When W₂MoSi₆ (Fmmm) is calculated with MACE-MPA-0 (machine-learned potential), the V/N is 13.5 Å³/atom.

When the (11-20) facet of ordered Hg₀.₂₅Mg₀.₇₅S₀.₅Se₀.₅ (P3m1) (thickness t = 8.3 Å) is calculated with LDA, the electron affinity is 3.93 eV.

We ran PBE on the (100) surface of LaAgOS (P4/nmm) (12.3 Å film) and found that its specific surface energy is 0.77 J m-2.

We ran WC on L12 MgAg3 (Pm-3m) and found that its D(E) averaged from about 0.2 eV below to about 0.2 eV above E_F is 0.292 states/eV per atom and its average Fermi velocity is 11.97 10⁵ m/s.

We ran r²SCAN on the (010) surface of Mg2CdZnO4 (Amm2) (12.0 Å film) and found that its VBM depth below vacuum is 5.63 eV.

We ran PBE on the (11-20) facet of ordered Si₀.₅Sn₀.₅ (P3m1) (H-terminated 6.4 Å slab) and found that its electron affinity is 3.52 eV.

Measurements on SiO2 (phase not stated) find an electron affinity of 0.9 eV. When the (100) facet of stishovite (silicon dioxide) (P4₂/mnm) (thickness t = 18.9 Å) is calculated with AM05, the electron affinity is 3.94 eV.

We ran LDA on an isolated sheet of HfVS₄ (P2/m) (number of layers: 4) and found that its net magnetic moment μ is 0.12 μB/atom.

When neutral V_{C} (next to 3 Hf, 1 Nb and 2 Ta) in ordered HfTa₀.₅Nb₀.₅C₂ (P2/m) (32-atom simulation cell) is calculated with PBEsol, the D(E) averaged from about 0.4 eV below to about 0.4 eV above E_F is 0.290 states/eV per atom.

We ran SevenNet-0 (machine-learned potential) on the (100) facet of ordered VSe₀.₅S₀.₅ (Pmmn) (thickness t = 4.8 Å) and found that its specific surface energy is 0.76 J m-2.

We ran LDA on GeTiO₄ (Cmmm) (remark: doubtful: it includes the strain energy of another functional's geometry) and found that its E_form is -2.68 eV per atom.

When the (110) facet of NiCuSi (F-43m) (thickness t = 5.7 Å) is calculated with PBEsol, the specific surface energy is 1.64 J m-2.

We ran PBE on the (11-20) surface of CoNiSi4 (R-3m) (5.7 Å film) and found that its workfunction is 4.88 eV.

We ran vdW-DF-cx on the (100) facet of CaGa (Cmcm) (thickness t = 5.9 Å) and found that its workfunction is 2.15 eV.

When the (11-20) facet of ordered AlP₀.₅Sb₀.₅ (R3m) (thickness t = 4.1 Å) is calculated with r²SCAN, the specific surface energy is 0.55 J m-2.

When As_{S} (next to 3 Ta) in TaMoS₂Se₂ (P3m1) (site fraction 1/8) is calculated with PBE+D3(BJ), the a-axis length is 3.291 Å, the c-axis length is 12.34 Å, the average nearest-neighbor distance at the 3-coordinate dopant site is 2.579 Å and the volumetric strain based on volume per atom is 0.343 %.

We ran PBEsol on SnPb₅O₈ (P4₂2₁2) and found that its V/N is 18.0 Å³/atom.

We ran LDA on the (010) facet of ordered Hf₀.₆Zr₀.₄N (Immm) (thickness t = 9.0 Å) and found that its D(E) averaged from about 0.2 eV below to about 0.2 eV above E_F is 0.417 states/eV per atom.

We ran BLYP on MgCd₄ZnSe₆ (Pm) (remark: doubtful: it includes the strain energy of another functional's geometry) and found that its E_form is -0.79 eV per atom.

When the (11-20) facet of InAlS₃ (R3c) (thickness t = 12.6 Å) is calculated with PBE, the computed smallest direct gap is 1.024 eV.

We ran r²SCAN on neutral V_{Pd} (site 2 of 2) in dhcp palladium (P6₃/mmc) (36-atom simulation cell) and found that its D(E) averaged from about 0.4 eV below to about 0.4 eV above E_F is 1.739 states/eV per atom.

We ran PET-OMat-S+D3(BJ) (machine-learned potential) on a sheet of HfZrSnSe6 (P312) (1 layer) and found that its E_form is -0.86 eV per atom.

We ran HSE06 on the (11-20) surface of YScAlN3 (P3m1) (9.5 Å film) and found that its VBM depth below vacuum is 3.70 eV.

When the (010) facet of ordered Ge₀.₅Sn₀.₅O₂ (Cmmm) (thickness t = 6.6 Å) is calculated with PBEsol, the specific surface energy is 0.95 J m-2.

When a sheet of CaMg2I6 (C2/m) (2 layers) is calculated with HSE03, the VBM depth below vacuum is 6.93 eV.

We ran LDA on PdNiAl₃ (P3m1) and found that its D(E) averaged from about 0.4 eV below to about 0.4 eV above E_F is 0.259 states/eV per atom.

When Ba_{Na} (site 1 of 2) in Na₃PaF₈ (sodium octafluoroprotactinate(V)) (I4/mmm) (site fraction 1/6) is calculated with r2SCAN+D3(BJ)-ATM, the computed largest E_g near the Fermi energy is 5.051 eV and the computed E_LUMO − E_HOMO is 0.000 eV.

When Au₅CuSn₆ (P-3m1) is calculated with PBE, the D(E) averaged from about 0.4 eV below to about 0.4 eV above E_F is 0.357 states/eV per atom.

When the (100) surface of Cu2GaBS4 (I-4) (5.1 Å film) is calculated with PBE+D3(BJ) (remark: doubtful: it includes the strain energy of another functional's geometry), the specific surface energy is 1.09 J m-2.

We ran r2SCAN+rVV10 on a neutral Se-on-Bi antisite (next to 6 Se) in laitakarite (Bi4Se3) (R-3m) (28-atom cell, Se-rich) (remark: doubtful: it includes the strain energy of another functional's geometry) and found that its energy of formation is 1.17 eV.

We ran PBEsol on Nb substituting for Ta (site 2 of 2) in Ta4VC5 (R-3m) (1 in 16) (remark: doubtful: the cells may differ in a second way, such as a distortion that only some of them made, so their differences needn't come from the stated change) and found that its D(E) averaged from about 0.4 eV below to about 0.4 eV above E_F is 0.356 states/eV per atom.

We ran PET-OMat-S (machine-learned potential) on ordered Ga₀.₅Al₀.₅P₀.₇₅As₀.₂₅ (R3m) and found that its V/N is 21.5 Å³/atom.